compound; case; functional; remark; highest defect-mode frequency in the harmonic, fixed-host approximation [cm⁻¹]; net Bader charge of that chlorine atom [e]
Cl_i in amorphous InGaZnO₄; charge -1, as a chloride ion, with Cl bonded to In at 2.57 Å, In at 2.71 Å, In at 2.99 Å; DFT-r2SCAN; a learned potential made the glass; 232; -0.66